{"formula": "intermetallic PtNi2Cu3Al6", "sg": "P4mm", "case": "Ag_Ni (site 1 of 2), 1 in 8", "xc": "HSE06 hybrid DFT", "remark": "doubtful: it includes the strain energy of another functional's geometry", "ΔE_sub [eV]": 1.7}
{"formula": "zinc tantalum oxide (Zn3Ta2O8)", "sg": "C2/c", "case": "Hg_Zn (site 2 of 2), 1 in 6", "xc": "r²SCAN+D3(BJ)-ATM", "ΔE_sub [eV]": 3.1}
{"formula": "intermetallic Nb2Pd", "sg": "Fmmm", "case": "Mo_Nb, 1 in 18", "xc": "PET-OMat-S (machine-learned potential)", "ΔE_sub [eV]": 0.2}
{"formula": "In7AsSb6", "sg": "Cm", "case": "Sn substituting for In (site 7 of 7), 1 in 21", "xc": "DFT (PBEsol)", "ΔE_sub [eV]": 0.6}
{"formula": "Be4SeTe3", "sg": "P-4m2", "case": "As_Se, 1 in 8", "xc": "BEEF-vdW", "ΔE_sub [eV]": 1.9}
{"formula": "Nb2Se3Te", "sg": "P-6m2", "case": "As_Te, 1 in 6", "xc": "optB88-vdW", "remark": "doubtful: it includes the strain energy of another functional's geometry", "ΔE_sub [eV]": 0.6}
{"formula": "silver tin antimonide (AgSn5Sb4)", "sg": "Fmmm", "case": "Al_Sn (next to 1 Ag and 5 Sb), 1 in 15", "xc": "BEEF-vdW", "remark": "doubtful: it includes the strain energy of another functional's geometry", "ΔE_sub [eV]": 0.3}
{"formula": "BaIr2In9", "sg": "P6/mmm", "case": "Zn substituting for In (10-fold site), 1 in 18", "xc": "r2SCAN meta-GGA", "ΔE_sub [eV]": 0.3}
{"formula": "barium magnesium aluminum germanide (Ba2MgAl3Ge4)", "sg": "C222", "case": "Cd_Al (5-fold site), 1 in 9", "xc": "HSE06 hybrid DFT", "ΔE_sub [eV]": 0.1}
{"formula": "zirconium aluminum oxide (Zr3Al2O)", "sg": "P4132", "case": "S_O, 1 in 4", "xc": "WC", "remark": "doubtful: it includes the strain energy of another functional's geometry", "ΔE_sub [eV]": 2.5}
{"formula": "sodium aluminum iodide (NaAlI4)", "sg": "I-4", "case": "Ga_Al, 1 in 8", "xc": "r2SCAN meta-GGA", "ΔE_sub [eV]": 0.8}
{"formula": "titanium tungsten molybdenum selenide (Ti2WMoSe8)", "sg": "Imm2", "case": "Sb_Se (site 3 of 4), 1 in 16", "xc": "HSE06+D3(BJ)", "remark": "doubtful: it includes the strain energy of another functional's geometry", "ΔE_sub [eV]": 2.2}
{"formula": "Cu3Au-type PdCu3", "case": "Co_Pd, 1 in 8", "xc": "HSE06 hybrid DFT", "remark": "doubtful: it includes the strain energy of another functional's geometry", "ΔE_sub [eV]": 0.7}
{"formula": "AgNO3", "sg": "P21212", "case": "Na_Ag, 1 in 8", "xc": "HSE06 hybrid DFT", "remark": "doubtful: it includes the strain energy of another functional's geometry", "ΔE_sub [eV]": -3.3}
{"formula": "manganese nickel sulfide (Mn5NiS8)", "sg": "I-4m2", "case": "Fe_Mn (4-fold site), 1 in 10", "xc": "r2SCAN meta-GGA", "remark": "doubtful", "ΔE_sub [eV]": 0.5}
{"formula": "calcium rhodium germanide (CaRh2Ge2)", "sg": "I4/mmm", "case": "Na_Ca, 1 in 5", "xc": "r2SCAN meta-GGA", "ΔE_sub [eV]": 1.6}
{"formula": "In6P2AsSb3", "sg": "Pmm2", "case": "Cd_In (site 6 of 6), 1 in 12", "xc": "PET-MAD-S 1.6 (machine-learned potential)", "ΔE_sub [eV]": 0.5}
{"formula": "intermetallic MnFePtNi", "sg": "Imm2", "case": "Li_Ni, 1 in 8", "xc": "DFT (PBEsol)", "ΔE_sub [eV]": 0.2}
{"formula": "RbHS", "sg": "R3m", "case": "Cs_Rb, 1 in 12", "xc": "DFT (PBEsol)", "ΔE_sub [eV]": 0.0}
{"formula": "Cr3Al", "sg": "Pm-3n", "case": "Pb substituting for Al, 1 in 8", "xc": "r²SCAN+rVV10", "remark": "doubtful: it includes the strain energy of another functional's geometry", "ΔE_sub [eV]": 3.0}
{"formula": "PtPd3Te8", "sg": "C2/m", "case": "P substituting for Te (site 2 of 3), 1 in 24", "xc": "HSE06 hybrid DFT", "ΔE_sub [eV]": 0.8}
{"formula": "intermetallic Ba2Mg3In4Al", "sg": "P-4m2", "case": "Cd_In (site 3 of 3), 1 in 16", "xc": "HSE06 hybrid DFT", "ΔE_sub [eV]": 0.4}
{"formula": "TiTaMo2", "sg": "P4/mmm", "case": "V substituting for Ta, 1 in 8", "xc": "DFT (PBEsol)", "ΔE_sub [eV]": 0.2}
{"formula": "titanium aluminum hafnium carbide (Ti2Al2Hf2C5)", "sg": "R-3m", "case": "O_C (5-fold site), 1 in 15", "xc": "GAM", "remark": "doubtful: it includes the strain energy of another functional's geometry", "ΔE_sub [eV]": -4.3}